Task: estimate the DFT-PBEsol result for Al1 Lu2 O6 Sc1 in C2/m (+3% uniaxial strain along [010]).
Answer: hole mass (harmonic mean over directions) 1.323 m_e, energy relative to the unstrained cell 7.635 meV/atom and uniaxial stress, positive in tension 7.393 GPa

Q: What does DFT (r2SCAN) give for Hg1 S2 Te3 Zn4 in Cm (-1.5% biaxial strain in the (001) plane)?
A: The hole mass (harmonic mean over directions) is 0.223 m_e, the energy relative to the unstrained cell is 3.312 meV/atom and the mean in-plane stress, positive in tension is -1.343 GPa.

Task: estimate the DFT (r2SCAN) result for Ag1 H1 Se1 Zn1 in R3̄m.
Answer: hole mass (harmonic mean over directions) 0.427 m_e

Q: What does DFT-PBEsol give for Cl6 Ra1 Si1 in R3̄ (remark: doubtful)?
A: The hole mass (harmonic mean over directions) is 2.208 m_e.